First-principles data

Within HISS, a neutral O vacancy in CaCoTeO6 in P312 (27-atom cell) is found to have a net magnetic moment of the simulation cell (spin only) of 3 μ_B and a largest single-site spin moment (m_max) of 1.709 μ_B.
Within PBEsol+SOC, Cl substituting for Br in CsScMnBr6 in P312 (5.56% Cl) is found to have a net magnetic moment of the simulation cell (spin only) of 14.99 μ_B, a largest single-site spin moment (m_max) of 4.414 μ_B and a maximum on-site orbital magnetic moment (absolute value) of 0.012 μ_B.
A neutral Ga vacancy in GaAl3P3Sb in P3m1 (32-atom cell) was studied in DFT-r2SCAN (remark: doubtful: the moment doesn't fit the electron count, so bands are partly filled on this k-mesh), where its net magnetic moment of the simulation cell (spin only) equals 1.111 μ_B and its largest single-site spin moment (m_max) equals 0.368 μ_B.
Within DFT-r2SCAN, an antimony dopant on a selenium site (Sb_Se) in Ag3NO3Se in R3c, no. 161 (on 1 of 4 sublattice sites) is found to have a net magnetic moment of the simulation cell (spin only) of 0.998 μ_B and a largest single-site spin moment (m_max) of 0.104 μ_B.